formula & space group & case & functional & remark & result \\
\hline
H + RhF$_6$ → HF + RhF$_5$ (abstraction, gas phase) & - & - & PW6B95-D3(BJ) on a saddle from the learned potential OrbMol-v2 & not checked against measurements; DFT didn't confirm this saddle & transition-state electronic energy relative to the separated reactants (triplet path) 63.4 kJ/mol \\
ZrN & Fm$\bar{3}$m, No. 225 & V_Zr–Cl complex & PBEsol on rescaled r2SCAN geometries & not checked against measurements; the small cell strains the interstitial, raising its energy & log10 of the vacancy concentration per host atom required to trap 50% of the Cl at 100 °C -48.5; log10 of the vacancy concentration per host atom required to trap 50% of the Cl at 400 °C -27.1; log10 of the vacancy concentration per host atom required to trap 50% of the Cl at 800 °C -17.2 \\
ZnInGaO$_4$ & R3m, No. 160 & Sc-for-In substitution & DD-RSH-CAM & - & shortest Sc–O bond length, q = +2 2.02 Å; Sc dopant offset from the lattice site at q = +2 0.36 Å; shortest Sc–O bond length, q = 0 2.13 Å; Sc dopant offset from the lattice site at q = 0 0.01 Å \\
c-BN & - & F-for-N substitution, neutral, 1e20 defects/cm³, 300 K, relaxation-time approximation & r2SCAN + T-matrix and Boltzmann transport & this method missed its lab check; rough, as a distortion around the defect is nearly unstable & phonon frequency at 50% thermal conductivity accumulation 10 THz; phonon MFP at 50% thermal conductivity accumulation 120 nm \\
boron-doped wurtzite Al$_{0.75}$Sc$_{0.25}$N (8.33% of cation sites) & - & (0001) film at +3% biaxial strain, one quasi-random Al32Sc12B4N48 cell, single domain & r2SCAN+rVV10 & - & clamped-ion piezoelectric constant e33 -0.34 C/m²; ionic contribution to the piezoelectric coefficient e33 3.51 C/m²; clamped-ion elastic constant C33 375 GPa \\
amorphous In-Ga-Zn oxide (In:Ga:Zn = 5:1:6) & - & O atom (bonded to 4 Zn at 1.89 to 2.03 Å) (the higher in coupling of 2 such), defect-free, quenched sample 2 & r2SCAN with semicore states & such values missed their lab check; a learned potential made the glass & nuclear quadrupole coupling constant C_Q of ¹⁷O 2.12 MHz \\
coincidence interface of tetragonal WSi2(110) with Ta-terminated WC-type TaN(0001) & - & matched at 4:9 surface cells, rotated by 0.2°, TaN strained by 3.1% and 2.3% & r2SCAN+rVV10 & the same calculation in r2SCAN missed its lab check; an idealized interface & work of adhesion 5.36 J/m^2 \\
amorphous Si$_3$N$_4$ with 4.3 NH$_2$ and 4.3 NH per 100 Å² of surface & - & reaction N-H* + Hf(NO3)4 → N-Hf(NO3)3* + HNO3, 1.16 nm² cell & ωB97M-V//r2SCAN+rVV10 & not checked against measurements; its edge-sharing tetrahedra may be unusually reactive; one patch of a glass that a learned potential made; the slab has a lower form & adsorbed-product state energy with respect to the isolated reactants -0.91 eV; reaction energy including product desorption, relative to the separated reactants -0.38 eV; reaction energy for desorption of the gaseous product 0.53 eV \\